Computed values

| Crystal | Theory | Remark | Result |
|---|---|---|---|
| a single Y adatom on Ni(100) | r2SCAN+rVV10 | this method missed its lab check on barriers | ΔE_hop, easy direction 0.231 eV |
| W monomer on Nb(110) | r2SCAN+rVV10 | this method missed its lab check on barriers | ΔE_hop, easy direction 0.559 eV |
| Ni monomer on Cu(110) | r2SCAN+rVV10 | this method missed its lab check on barriers | ΔE_hop, easy direction 0.325 eV; activation energy for adatom hopping in the second easiest direction 1.477 eV; energy barrier for the exchange mechanism with a surface atom 0.344 eV |
| single aluminum adatom on silver (111) subjected to 3% in-plane biaxial compression | DFT (PBEsol) | not checked against measurements | ΔE_hop, easy direction 0.065 eV; energy barrier for the exchange mechanism with a surface atom 0.717 eV |
| Rh adatom (single) on Rh(111), top layer Rh_3Sb in composition | RPBE | not checked against measurements; the added element's arrangement is assumed | ΔE_hop, easy direction 0.158 eV |
| Fe monomer on W(211) | DFT (PBEsol) | the same calculation in r2SCAN+rVV10 missed its lab check on barriers | ΔE_hop, easy direction 0.569 eV; activation energy for adatom hopping in the second easiest direction 1.701 eV; energy barrier for the exchange mechanism with a surface atom 1.877 eV |
| single B adatom on bare CoSi2(111), ending in a Si-Co-Si trilayer | RPBE | the same calculation in r2SCAN+rVV10 missed its lab check on barriers; it lies within the top layers, so is no ordinary adatom | ΔE_hop, easy direction 1.256 eV |
| Sb monomer on Pd(111) | r2SCAN+rVV10 | this method missed its lab check on barriers; the slab's magnetism may be an artefact | ΔE_hop, easy direction 0.138 eV |
| lone Pt adatom on biaxially stretched single-layer WSe₂ (3% tensile strain) | HSE06//r2SCAN+rVV10 | the same calculation in r2SCAN+rVV10 missed its lab check on barriers | ΔE_hop, easy direction 0.735 eV |
| single Ni adatom on a pseudomorphic Ni bilayer on the Ru(0001) surface | r2SCAN+rVV10 | not checked against measurements; a lower route may have been missed; it's partly embedded in the top layer; the added element's arrangement is assumed | ΔE_hop, easy direction 0.214 eV; energy barrier for the exchange mechanism with a surface atom 0.127 eV |
| isolated Cu atom on Pt(111) precovered with 1/4 monolayer of I | RPBE | not checked against measurements; the added element's arrangement is assumed | ΔE_hop, easy direction 0.379 eV |
| isolated H adatom on the fully condensed, siloxane-capped α-quartz SiO₂(0001) surface | r2SCAN+rVV10 | this method missed its lab check on barriers | ΔE_hop, easy direction 0.010 eV |
| a single Ni adatom on Au(111) under 1.5% of biaxial compression | DFT (PBEsol) | not checked against measurements | ΔE_hop, easy direction 0.144 eV |
| Mg monomer on Hf(0001) | DFT (PBEsol) | the same calculation in r2SCAN+rVV10 missed its lab check on barriers | ΔE_hop, easy direction 0.091 eV |
| Al adatom (single) on Al(111), top layer Al_3W in composition | DFT (PBEsol) | not checked against measurements; the added element's arrangement is assumed | ΔE_hop, easy direction 0.669 eV; energy barrier for the exchange mechanism with a surface atom 0.043 eV |
| single Re adatom on diamond(111) with one H on each top C atom | HSE06//r2SCAN+rVV10 | the same calculation in r2SCAN+rVV10 missed its lab check on barriers; it may desorb before it hops; the adatom is metastable, as it's lower once it enters or rearranges the surface; it may sink or react before it hops; it has partly or wholly broken a bond of the surface; assumes that the spin changes freely along the path | ΔE_hop, easy direction 1.177 eV |
| Mg monomer on Os(0001) | RPBE | the same calculation in r2SCAN+rVV10 missed its lab check on barriers | ΔE_hop, easy direction 0.088 eV |
| single platinum adatom on molybdenum (110) subjected to 3% in-plane biaxial compression | r2SCAN+rVV10 | not checked against measurements | ΔE_hop, easy direction 0.600 eV |
| H adatom on clean anatase-TiO₂(101), single-adatom limit | DFT (PBEsol) | the same calculation in r2SCAN+rVV10 missed its lab check on barriers | ΔE_hop, easy direction 0.573 eV; activation energy for adatom hopping in the second easiest direction 1.137 eV |
| isolated In adatom on a 1T-ZrS₂ monolayer | HSE06//r2SCAN+rVV10 | the same calculation in r2SCAN+rVV10 missed its lab check on barriers; the program warned about an electronic state; may depend on the cell and k-mesh | ΔE_hop, easy direction 0.098 eV |
| isolated Co adatom on Ta(110) with 25% Mg in the top layer | r2SCAN+rVV10 | not checked against measurements; functionals disagree on its spin; the added element's arrangement is assumed | ΔE_hop, easy direction 1.166 eV; energy barrier for the exchange mechanism with a surface atom 1.089 eV |
| lone niobium adatom on otherwise adsorbate-free β-Mo₂N(001) | RPBE | the same calculation in r2SCAN+rVV10 missed its lab check on barriers; the adatom is metastable, as it's lower once it enters or rearranges the surface | ΔE_hop, easy direction 0.590 eV |
| Au/TaC(100) (single adatom, bare surface) | r2SCAN+rVV10 | this method missed its lab check on barriers | ΔE_hop, easy direction 0.072 eV |
| P/ZrN(100) (single adatom, bare surface) | rev-vdW-DF2 | the same calculation in r2SCAN+rVV10 missed its lab check on barriers; the program warned about an electronic state | ΔE_hop, easy direction 1.378 eV |